Computed values

Formula	Symmetry	System	Method	Cell volume per atom [Å³ per atom]
VNbO4	I-4m2	no spin	DFT (PBEsol)	10.8